Computed values

Crystal & Space group & System & lab value & Method & Remark & Result \\
\hline
tetragonal Au4HfV & P4/mmm & (101) facet, 9.6 Å thick film & - & PBEsol+DMFT & - & computed E_gap 0.0 eV \\
monoclinic Ge3Si2Sn & Cc & Pb_Sn defect, 1/6 substitution & - & evGW0@PBEsol & - & computed widest gap in the density of states around EF 0.622 eV; computed HOMO-LUMO gap 0.622 eV \\
hexagonal CuPSr & P-6m2 & (11-20) facet, 10.1 Å thick film & - & r2SCAN+SOC & doubtful: it includes the strain energy of another functional's geometry & surface energy σ 1.0 J/m2 \\
tetragonal potassium manganese trichloride & P4/mbm & (100) facet, 3.4 Å thick film & - & GGA-PBEsol & not the ground state & E_vac − E_CBM 3.7 eV \\
monoclinic As3Au6Cs2Rb4Sb & Pm & - & - & r2SCAN0 & - & strong-absorption edge at α = 10 × 10⁴ cm⁻¹ 3.016 eV; 589 nm reflectivity 25.05 %; real part of the complex refractive index at 589 nm 3.004; extinction coefficient at 589 nm 0.000; real part of the complex refractive index at 193 nm 1.331; extinction coefficient at 193 nm 1.605 \\
tetragonal CdHg5Mg2S8 & I-42m & - & - & LAK & - & electron effective mass 0.14 m0 \\
rhombohedral Ag2Br6Mo & R-3 & free-standing 2D crystal, number of layers: 1 & - & rVV10 & - & DOS near EF (about ±0.2 eV) 0.664 states/eV per atom; spin polarization near the Fermi level 96.56 %; largest local magnetic moment (spin contribution) 1.782 μB \\
YSc4 & C2/m & neutral Y-on-Sc antisite, 30-atom cell, Y-rich & - & r²SCAN & - & defect formation enthalpy ΔHf 0.2 eV \\
Zn8SeTe7 & P3m1 & neutral H interstitial, 48-atom cell & - & GGA-PBEsol & doubtful: the moment doesn't fit the electron count, so bands are partly filled on this k-mesh & net magnetic moment of the simulation cell (spin only) 0.521 μB; largest local magnetic moment (spin contribution) 0.128 μB \\
monoclinic CaMg5Sn6 & C2/m & (010) facet, 21.5 Å thick film & - & HSE & - & work function 3.8 eV \\
monoclinic C2OTi3 & C2/m & Sn_Ti defect (site 1 of 2), 1/18 substitution & - & r²SCAN & - & energy of substitution 6.2 eV \\
PtI3 & C2/c & - & Pt2I6 (phase not stated): formation enthalpy = -168 kJ/mol & GGA-PBEsol & - & formation energy -0.4 eV atom⁻¹ \\
trigonal C4Si2TiW & P3m1 & - & - & r²SCAN & - & V/N 12 A^3/atom \\
tetragonal InNiSc2 & P4/mmm & V_In^0 defect, 32 atoms per supercell & - & HSEsol & - & DOS near EF (about ±0.4 eV) 0.442 states/eV per atom \\
L12 CrNi3 & Pm-3m & - & - & GGA-PBEsol & - & lattice parameter a 3.496 Å; mass density 8.862 g cm⁻³; average distance from each atom to its closest neighbor 2.472 Å; mean Ni–neighbor distance (12 nearest neighbors) 2.472 Å \\
IrCo4Al5 & Cmmm & - & - & HSE & - & DOS near EF (about ±0.2 eV) 0.220 states/eV per atom \\